Computed values

Calculations on CdAl₄O₇ (cadmium aluminum oxide) (#15) with DFT (r2SCAN) yield a mean distance from Cd to its 5 nearest neighbours of 2.279 Å.